When Ta grain-boundary diffusion in fcc Cu along the Σ5 (210)[001] symmetric tilt boundary is calculated with r²SCAN (remark: this method missed its lab check), the energy of the substitutional Ta above the most stable state of Ta there is 0.00 eV, the energy of the pair of substitutional Ta and a vacancy on Cu sites above the most stable state of Ta there is 0.02 eV and the energy of the Ta interstitial or interstitialcy above the most stable state of Ta there is 0.06 eV.